Relaxed structures from a DFT study of Se on P's site at the P core of the 90° Shockley partial in InP (F-43m)

They can include metastable forms and reference structures, such as a clean host or a free molecule. Learned potentials proposed many of the starting structures, and made any amorphous part.

The defect in the dipole's cell (In288P287Se, charge -1), relaxed in r2SCAN:
576
Lattice="20.4103 -20.5032 0.021 22.9027 20.5032 -0.0398 0 0 16.707" pbc="T T T"
P 21.219 -17.526 0.029
In 23.614 -16.667 0.025
P 16.282 -14.094 0.031
P 23.505 -14.11 0.013
In 18.699 -13.241 0.025
P 11.42 -10.675 0.036
P 18.674 -10.677 0.015
In 13.844 -9.801 0.012
In 21.089 -9.825 0.008
P 21.134 -7.263 0.003
In 30.637 -6.516 0.007
In 8.952 -6.371 0.028
In 16.334 -6.395 0.002
P 8.853 -3.816 0.028
In 3.963 -2.983 0.023
P 39.638 -0.432 0.011
In 1.115 0.422 0.027
In 8.191 0.402 0.045
P 36.87 2.953 0.026
In 39.285 3.843 0.008
In 17.382 3.907 -0.01
P 31.903 6.322 0.032
P 24.607 6.416 -0.011
P 17.445 6.451 -0.002
In 34.319 7.24 0.015
In 19.834 7.293 -0.011
In 27.031 7.254 -0.005
P 19.839 9.845 0
P 27.058 9.817 -0.003
In 15.036 10.648 0.022
In 22.236 10.699 -0.009
In 29.478 10.674 0.013
P 29.442 13.238 -0.004
P 22.179 13.255 -0.006
In 17.357 14.095 0.02
In 24.584 14.104 -0.011
P 24.454 16.66 -0.018
In 19.597 17.527 0.006
P 37.635 -3.856 0.067
In 33.037 -3.227 0.141
P 3.54 -0.445 0.084
In 37.171 0.379 0.132
In 31.898 3.726 0.085
P 14.986 13.197 0.068
Se 32.783 -0.628 0.159
In 14.548 0.596 0.196
In 12.06 0.595 1.466
P 12.754 -3.721 1.935
In 12.672 -6.299 2.039
P 22.961 -0.427 2.048
In 25.416 0.431 1.969
P 11.431 3.038 2.017
P 25.726 2.983 2.049
In 6.76 3.892 2.041
In 13.792 3.943 2.045
In 9.071 7.278 2.03
P 17.627 -17.509 2.124
In 20.033 -16.653 2.119
P 19.916 -14.096 2.109
P 27.087 -14.065 2.071
In 15.038 -13.263 2.121
In 22.32 -13.245 2.102
P 15.04 -10.683 2.107
P 22.282 -10.688 2.094
P 29.453 -10.684 2.071
In 31.865 -9.895 2.08
In 10.218 -9.769 2.127
In 17.466 -9.821 2.105
In 24.681 -9.827 2.09
P 31.845 -7.359 2.075
P 17.517 -7.254 2.105
P 24.709 -7.273 2.084
P 10.232 -7.181 2.114
In 19.944 -6.402 2.093
In 27.108 -6.429 2.079
P 27.209 -3.874 2.067
P 5.224 -3.82 2.122
P 20.1 -3.841 2.093
In 22.527 -2.966 2.07
In 29.603 -3.03 2.08
In 15.28 -2.927 2.06
P 30.047 -0.504 2.077
P 15.909 -0.441 2.115
In 4.789 0.427 2.149
In 18.28 0.429 2.099
In 40.857 0.438 2.074
P 4.397 2.973 2.087
P 18.513 2.986 2.076
In 35.601 3.715 2.135
In 28.19 3.798 2.053
In 20.905 3.86 2.073
P 35.52 6.319 2.097
P 21.008 6.417 2.077
P 28.256 6.373 2.072
P 13.845 6.477 2.076
In 30.694 7.214 2.121
In 16.247 7.275 2.084
In 23.41 7.282 2.076
P 16.243 9.821 2.101
P 23.438 9.841 2.081
P 30.713 9.802 2.098
In 18.631 10.683 2.087
In 25.849 10.696 2.081
P 18.574 13.235 2.091
P 25.811 13.257 2.081
In 20.963 14.099 2.083
In 28.228 14.123 2.086
P 20.829 16.65 2.075
In 23.217 17.511 2.068
P 22.856 20.058 2.069
In 34.207 -6.45 2.184
In 7.647 -2.918 2.154
In 36.486 -2.88 2.152
P 35.858 -0.424 2.16
P 33.094 2.848 2.22
P 34.154 -3.898 2.295
P 7.244 -0.379 2.264
In 32.499 0.363 2.603
P 12.323 -0.42 3.857
In 37.282 0.412 4.049
P 30.638 -4.081 4.139
In 11.645 -2.885 4.095
P 26.427 -0.442 4.135
In 28.812 0.418 4.053
P 14.929 2.973 4.117
In 10.272 3.937 4.116
In 24.515 3.855 4.137
P 10.263 6.479 4.119
P 21.232 -17.52 4.206
In 23.631 -16.665 4.2
P 16.296 -14.087 4.203
P 23.511 -14.109 4.189
In 25.905 -13.255 4.177
In 18.711 -13.237 4.196
P 11.422 -10.681 4.209
P 18.682 -10.678 4.188
P 25.855 -10.703 4.174
In 28.252 -9.877 4.163
In 13.835 -9.768 4.185
In 21.094 -9.827 4.183
P 21.137 -7.269 4.177
P 28.245 -7.337 4.164
P 13.86 -7.183 4.161
In 30.658 -6.599 4.17
In 16.31 -6.364 4.188
In 23.54 -6.402 4.17
In 9.03 -6.24 4.204
P 37.692 -3.87 4.186
P 16.43 -3.8 4.191
P 23.678 -3.846 4.163
P 9.067 -3.634 4.211
In 3.938 -2.993 4.2
In 18.897 -2.962 4.173
In 26.084 -2.989 4.152
P 3.547 -0.449 4.193
P 19.361 -0.431 4.226
P 39.723 -0.427 4.175
In 1.141 0.431 4.179
In 14.719 0.401 4.192
In 21.791 0.44 4.158
P 29.368 2.936 4.177
P 22.093 2.992 4.154
P 36.905 2.97 4.209
P 7.881 3.102 4.152
In 17.316 3.837 4.155
In 39.311 3.856 4.173
P 31.894 6.32 4.232
P 17.411 6.396 4.169
P 24.622 6.419 4.155
In 34.318 7.233 4.181
In 12.66 7.29 4.164
In 19.805 7.26 4.164
In 27.043 7.275 4.151
P 12.645 9.829 4.165
P 19.825 9.817 4.169
P 27.083 9.846 4.163
In 15.045 10.649 4.187
In 22.222 10.683 4.169
In 29.507 10.724 4.174
P 15.013 13.192 4.217
P 22.17 13.239 4.169
P 29.51 13.307 4.167
In 17.385 14.087 4.179
In 24.573 14.094 4.167
P 24.437 16.648 4.161
In 19.643 17.528 4.168
In 31.879 3.727 4.3
In 32.929 -3.13 4.416
In 8.364 0.584 4.392
P 32.299 -0.653 5.109
In 10.85 0.586 5.658
P 30.212 -0.636 5.929
P 27.2 -3.894 6.246
In 29.6 -3.125 6.212
In 22.517 -2.974 6.249
P 36.225 -0.469 6.19
In 40.906 0.448 6.244
In 25.326 0.467 6.231
P 11.439 3.035 6.179
P 18.489 2.981 6.247
P 25.692 3.009 6.241
In 20.895 3.846 6.238
In 13.829 3.857 6.221
In 28.135 3.863 6.223
P 13.841 6.413 6.232
P 21.002 6.408 6.25
In 9.072 7.274 6.22
In 23.408 7.269 6.242
In 28.217 14.101 6.249
P 17.626 -17.507 6.308
In 20.036 -16.654 6.299
P 19.915 -14.096 6.288
P 27.087 -14.069 6.279
In 15.079 -13.22 6.287
In 22.321 -13.247 6.28
P 15.055 -10.652 6.271
P 22.282 -10.688 6.273
P 29.454 -10.683 6.255
In 31.858 -9.876 6.278
In 10.218 -9.767 6.292
In 17.48 -9.812 6.274
In 24.681 -9.827 6.259
P 17.526 -7.252 6.263
P 24.709 -7.273 6.259
P 31.852 -7.338 6.28
P 10.23 -7.18 6.29
In 34.242 -6.513 6.338
In 19.949 -6.401 6.263
In 27.113 -6.447 6.254
In 12.67 -6.299 6.273
P 5.203 -3.849 6.279
P 20.096 -3.846 6.253
P 12.741 -3.715 6.277
In 36.533 -3.018 6.277
In 7.613 -2.925 6.277
In 15.247 -2.911 6.302
P 6.998 -0.436 6.326
P 22.928 -0.434 6.254
In 4.63 0.421 6.317
In 18.122 0.436 6.301
P 4.387 2.98 6.275
In 35.672 3.845 6.297
In 6.761 3.883 6.267
P 28.235 6.421 6.254
P 35.565 6.408 6.275
In 16.232 7.258 6.256
In 30.674 7.255 6.288
P 16.239 9.809 6.27
P 23.433 9.829 6.254
P 30.705 9.832 6.269
In 18.632 10.665 6.258
In 25.846 10.68 6.252
P 18.585 13.216 6.257
P 25.802 13.24 6.253
In 20.971 14.094 6.261
P 20.844 16.648 6.255
In 23.231 17.518 6.256
P 22.916 20.072 6.255
P 34.21 -3.971 6.42
P 15.662 -0.375 6.416
P 33.249 2.927 6.406
In 33.918 0.452 6.776
P 10.577 -0.437 8.035
In 29.098 0.444 8.123
P 26.615 -0.428 8.23
P 25.876 -10.653 8.349
In 28.281 -9.823 8.34
P 28.305 -7.269 8.343
P 13.892 -7.228 8.338
In 23.544 -6.398 8.347
P 30.792 -3.876 8.333
P 16.48 -3.84 8.348
P 23.688 -3.836 8.337
In 18.923 -2.982 8.348
In 26.095 -2.958 8.318
In 11.27 -2.905 8.269
P 19.356 -0.448 8.342
P 39.775 -0.449 8.345
In 21.756 0.449 8.324
In 37.381 0.397 8.256
P 7.938 2.978 8.333
P 22.073 2.997 8.336
P 29.395 2.981 8.284
P 15.009 3.106 8.333
In 10.298 3.889 8.279
In 17.383 3.906 8.341
In 24.492 3.87 8.327
P 10.259 6.436 8.3
P 24.601 6.425 8.342
P 17.445 6.45 8.344
In 12.661 7.244 8.319
In 19.836 7.291 8.342
In 27.023 7.268 8.347
P 12.652 9.785 8.327
P 27.053 9.829 8.35
In 22.238 10.693 8.346
P 29.44 13.245 8.348
In 17.394 14.037 8.35
In 24.589 14.1 8.347
P 24.461 16.655 8.344
In 19.646 17.497 8.349
P 21.233 -17.52 8.39
In 23.626 -16.658 8.383
P 16.286 -14.087 8.383
P 23.519 -14.098 8.369
In 18.706 -13.236 8.377
In 25.901 -13.203 8.352
P 11.418 -10.666 8.388
P 18.677 -10.674 8.368
In 13.843 -9.799 8.365
In 21.091 -9.822 8.36
P 21.135 -7.261 8.356
In 8.95 -6.367 8.381
In 16.331 -6.394 8.356
In 30.708 -6.439 8.357
P 37.697 -3.921 8.363
P 8.851 -3.813 8.382
In 3.97 -2.986 8.382
In 1.151 0.43 8.41
In 8.188 0.402 8.401
P 36.894 2.937 8.38
In 31.879 3.78 8.421
In 39.305 3.856 8.36
P 31.888 6.361 8.379
In 34.312 7.253 8.359
P 19.839 9.842 8.351
In 15.045 10.627 8.365
In 29.474 10.682 8.359
P 15.011 13.172 8.409
P 22.183 13.249 8.351
P 3.565 -0.446 8.452
In 14.55 0.594 8.55
In 33.2 -3.091 8.577
P 33.953 -0.626 9.212
In 12.061 0.592 9.819
P 35.986 -0.619 10.164
P 12.753 -3.718 10.29
P 29.988 -0.499 10.274
In 25.381 0.448 10.325
P 27.086 -14.065 10.425
P 22.286 -10.684 10.446
P 29.448 -10.688 10.425
In 31.86 -9.912 10.429
In 24.685 -9.823 10.44
P 31.844 -7.377 10.426
P 24.716 -7.268 10.432
In 19.94 -6.403 10.445
In 27.116 -6.425 10.423
In 12.672 -6.296 10.393
P 27.216 -3.867 10.403
P 20.093 -3.842 10.445
In 22.517 -2.965 10.421
In 29.613 -3.045 10.402
In 15.28 -2.926 10.416
P 22.94 -0.424 10.4
P 4.399 2.973 10.446
P 11.432 3.035 10.369
P 18.512 2.99 10.431
P 25.711 2.995 10.401
In 35.548 3.714 10.446
In 28.169 3.822 10.404
In 6.761 3.891 10.396
In 13.793 3.939 10.398
In 20.904 3.863 10.433
P 35.509 6.316 10.437
P 21.005 6.421 10.437
P 28.247 6.391 10.426
P 13.847 6.472 10.428
In 9.068 7.274 10.382
In 16.251 7.264 10.436
In 23.41 7.282 10.437
P 23.436 9.841 10.442
P 30.707 9.824 10.449
In 18.635 10.672 10.445
In 25.849 10.695 10.443
P 25.81 13.256 10.443
In 20.969 14.088 10.443
In 28.228 14.12 10.445
P 20.837 16.642 10.442
In 23.225 17.508 10.431
P 22.859 20.056 10.438
P 17.635 -17.505 10.48
In 20.044 -16.648 10.477
P 19.917 -14.093 10.463
In 15.031 -13.267 10.47
In 22.323 -13.242 10.455
P 15.036 -10.686 10.459
In 10.217 -9.761 10.479
In 17.463 -9.824 10.457
P 17.514 -7.257 10.457
P 10.231 -7.175 10.467
In 34.227 -6.56 10.543
P 5.224 -3.822 10.484
In 36.52 -3.13 10.465
In 7.647 -2.919 10.511
P 15.91 -0.44 10.473
In 4.795 0.427 10.52
In 18.281 0.432 10.461
In 40.868 0.449 10.45
In 30.679 7.244 10.47
P 16.248 9.808 10.451
P 18.58 13.224 10.455
P 7.247 -0.38 10.624
P 33.027 2.885 10.557
P 34.177 -4.027 10.69
In 32.295 0.417 10.846
P 12.324 -0.42 12.212
In 28.821 0.416 12.343
In 37.112 0.423 12.437
P 23.506 -14.111 12.544
In 25.901 -13.259 12.531
In 18.698 -13.249 12.548
P 18.675 -10.688 12.54
P 25.849 -10.707 12.527
In 28.246 -9.883 12.517
In 13.836 -9.766 12.538
In 21.088 -9.833 12.534
P 21.133 -7.274 12.527
P 28.236 -7.343 12.513
P 13.861 -7.181 12.514
In 30.651 -6.614 12.517
In 16.311 -6.363 12.542
In 23.537 -6.404 12.517
P 30.623 -4.095 12.47
P 16.432 -3.799 12.546
P 23.675 -3.848 12.506
In 18.899 -2.961 12.53
In 26.08 -2.987 12.49
In 11.646 -2.884 12.45
P 26.433 -0.441 12.462
P 39.58 -0.438 12.461
In 14.72 0.401 12.549
In 21.801 0.439 12.528
P 29.36 2.939 12.509
P 14.93 2.974 12.473
P 22.095 2.991 12.513
P 36.853 2.971 12.523
P 7.882 3.099 12.505
In 17.317 3.837 12.513
In 39.292 3.837 12.515
In 10.273 3.931 12.469
In 24.517 3.852 12.503
P 17.411 6.397 12.528
P 24.623 6.416 12.515
P 10.261 6.472 12.471
In 34.315 7.238 12.529
In 12.658 7.281 12.516
In 19.804 7.264 12.525
In 27.046 7.27 12.52
P 12.643 9.817 12.516
P 19.821 9.822 12.537
P 27.084 9.841 12.523
In 15.052 10.606 12.549
In 22.22 10.683 12.531
In 29.507 10.723 12.536
P 22.166 13.241 12.537
P 29.511 13.306 12.525
In 17.385 14.06 12.549
In 24.571 14.093 12.529
P 24.432 16.648 12.528
In 19.629 17.521 12.519
P 21.231 -17.522 12.565
In 23.63 -16.666 12.557
P 16.278 -14.104 12.553
P 11.423 -10.677 12.558
In 9.031 -6.241 12.561
P 37.684 -3.888 12.584
P 9.069 -3.635 12.567
In 3.934 -2.994 12.561
P 3.533 -0.451 12.556
P 19.368 -0.43 12.586
In 1.121 0.427 12.557
In 31.848 3.787 12.632
P 31.88 6.363 12.579
P 15.025 13.141 12.589
In 32.916 -3.15 12.733
In 8.369 0.582 12.75
P 32.21 -0.663 13.232
In 10.853 0.586 14.014
P 30.189 -0.651 14.215
In 29.575 -3.144 14.543
P 11.44 3.035 14.534
In 20.015 -16.667 14.648
P 19.9 -14.108 14.641
P 27.083 -14.075 14.632
In 22.308 -13.257 14.632
In 15.08 -13.219 14.644
P 15.056 -10.652 14.623
P 22.271 -10.697 14.625
P 29.445 -10.694 14.607
In 31.85 -9.891 14.627
In 10.221 -9.773 14.649
In 17.481 -9.812 14.628
In 24.67 -9.836 14.611
P 31.828 -7.356 14.634
P 17.529 -7.253 14.615
P 24.694 -7.282 14.608
P 10.233 -7.184 14.645
In 27.096 -6.454 14.601
In 19.953 -6.402 14.616
In 12.672 -6.301 14.627
P 5.204 -3.851 14.635
P 27.174 -3.901 14.586
P 20.106 -3.846 14.606
P 12.743 -3.716 14.631
In 22.53 -2.975 14.604
In 7.614 -2.926 14.632
P 36.164 -0.467 14.606
P 22.966 -0.438 14.61
In 25.383 0.447 14.603
In 40.761 0.427 14.597
P 4.387 2.977 14.63
P 18.49 2.982 14.605
P 25.705 2.995 14.6
In 20.897 3.844 14.597
In 28.153 3.829 14.591
In 6.76 3.879 14.62
In 13.829 3.859 14.576
P 13.84 6.415 14.588
P 21.003 6.406 14.607
P 28.245 6.395 14.614
P 35.565 6.416 14.621
In 9.068 7.265 14.571
In 16.232 7.255 14.619
In 23.409 7.266 14.602
P 16.238 9.804 14.644
P 23.435 9.827 14.612
P 30.707 9.826 14.63
In 18.624 10.678 14.625
In 25.848 10.677 14.611
P 18.568 13.234 14.646
P 25.803 13.237 14.61
In 20.956 14.108 14.621
In 28.218 14.098 14.607
P 20.813 16.666 14.622
In 23.205 17.526 14.612
P 22.815 20.074 14.595
P 17.597 -17.516 14.652
In 34.223 -6.545 14.682
P 34.172 -4.006 14.739
In 36.482 -3.023 14.662
In 15.25 -2.91 14.657
P 6.998 -0.438 14.681
In 4.63 0.419 14.671
In 18.126 0.435 14.659
P 33.229 2.973 14.702
In 35.655 3.856 14.652
In 30.677 7.248 14.663
P 15.665 -0.374 14.772
In 33.831 0.489 14.794
P 10.579 -0.439 16.389
In 29.243 0.373 16.546
In 11.271 -2.907 16.623
P 26.69 -0.444 16.602
P 29.422 2.935 16.649
In 10.299 3.891 16.633
In 25.888 -13.221 16.705
P 25.851 -10.676 16.702
In 28.254 -9.861 16.693
P 28.244 -7.318 16.695
P 13.894 -7.23 16.691
In 23.544 -6.4 16.702
P 30.647 -3.982 16.686
P 16.486 -3.841 16.701
P 23.696 -3.84 16.693
In 18.931 -2.983 16.701
In 26.107 -2.959 16.68
P 19.371 -0.45 16.694
In 21.777 0.441 16.676
P 7.939 2.978 16.686
P 22.081 2.991 16.689
P 15.009 3.108 16.688
In 24.503 3.859 16.685
P 10.259 6.438 16.654
In 12.659 7.25 16.675
P 12.648 9.791 16.683
